Calculated properties

PBEsol on HSE06 geometries predicts that substitutional Y on the Al site neighboring substitutional Li on the Al site in w-aluminium nitride (charge -1, spin 1/2, about Cs symmetry, nucleus: Al with 4 N at 1.87 to 1.90 Å, 3.09 Å from the atom with the most spin) has a ²⁷Al CQ of -1.70 MHz and a Voronoi spin population of the atom of 0.000 electrons.
PBEsol on HSE06 geometries predicts that substitutional Si on the Al site neighboring substitutional Ge on the Al site in α-aluminum(III) oxide (charge -1, spin 1/2, about C3 symmetry, nucleus: Al with 6 O at 1.87 to 2.07 Å, 2.87 Å from the atom with the most spin) (remark: this charge is never the stable one) has a ²⁷Al CQ of 3.46 MHz and a Voronoi spin population of the atom of 0.066 electrons.